DFT results

Within r²SCAN + SOC, mobile electrons in BaYAuTe2Se (Cmcm, orthorhombic) (remark: The undoped crystal's own electrons and holes change the coefficient by 10 μV/K or more up to 10¹⁸ per cm³ at 900 K, and the second set's often at heavier doping and lower temperature too. Those values hang on the gap, and on giving electrons and holes the same relaxation time. r2SCAN usually makes a gap too narrow. HSE06 gives these bands a gap of 1.18 eV) is found to have a Seebeck coefficient at 600 K and a carrier concentration of 1e+18 cm⁻³ of -552 uV/K, a Seebeck coefficient at 600 K and a carrier concentration of 1e+19 cm⁻³ of -356 uV/K, a Seebeck coefficient at 600 K and a carrier concentration of 1e+20 cm⁻³ of -175 uV/K and a Seebeck coefficient at 600 K and a carrier concentration of 1e+21 cm⁻³ of -59 uV/K.
Within HSE06 + SOC, valence-band holes in normal spinel magnesium orthotitanate is found to have a Seebeck coefficient at 600 K and a carrier concentration of 1e+18 cm⁻³ of 884 uV/K, a Seebeck coefficient at 600 K and a carrier concentration of 1e+19 cm⁻³ of 685 uV/K, a Seebeck coefficient at 600 K and a carrier concentration of 1e+20 cm⁻³ of 487 uV/K and a Seebeck coefficient at 600 K and a carrier concentration of 1e+21 cm⁻³ of 290 uV/K.